Simulation summary

Calculations on Ni5Pt3Si4 (I-42m) with optB88-vdW yield an average DOS within approximately ±0.4 eV of the Fermi level of 0.446 states/eV per atom and an excess enthalpy over a mechanical mixture of I4/mmm Pt2Si and I4/mmm Ni2Si of -26.09 meV per atom.

Calculations on substitutional Cr on the Sb site (site 3 of 3) in trigonal SbTe (#164) (1 in 18) with DFT (r2SCAN) (remark: doubtful: it includes the strain energy of another functional's geometry) yield a substitution energy of 1.1 eV.

Calculations on a (111) thin film of CoPt3 (about 11 Å thick, with Fe for the outermost Co) with hybrid DFT (HSE06) yield a work function of 5.2 eV.

Calculations on a neutral Ge vacancy defect (3-fold site) in orthorhombic La3Pt4Ge4 (#71) (33-atom cell, from the pure elements) with DFT-PBEsol yield an energy of formation of 2.3 eV.